Computed values

When TiMnZnPb (Pmm2) is calculated with GGA-PBEsol, the net moment is 0.70 μB per atom. We ran GGA-PBE on a (11-20)-oriented surface of ordered Mg0.5Hg0.5Se0.5Te0.5 (R3m, rhombohedral) (6.7 Å slab) (remark: doubtful: it includes the strain energy of another functional's geometry) and found that its surface energy is 0.29 J/m².